Calculated properties

cubic CdTe, geometry: r2SCAN-rVV10; G0W0 from r²SCAN, plus r²SCAN's shift by spin-orbit coupling; calculated least direct gap 1.54 eV; vs expt.: band gap 1.56 eV (0 K)
low-temperature GeS2 (Fdd2); vdW-DF3-opt2; formation energy -0.33 eV per atom; vs expt.: GeS2 (phase not stated): formation enthalpy -125.4 kJ/mol (298 K)